{"formula": "Cl-doped Σ3 (112)[1-10] symmetric tilt grain boundary of fcc Ir", "case": "substitutional at an Ir site 3.7 Å from the GB plane, one solute per 0.72 nm²", "xc": "r²SCAN", "remark": "this method missed its lab check", "segregation energy from a substitutional site in bulk Ir (negative if bound) [eV]": -0.29}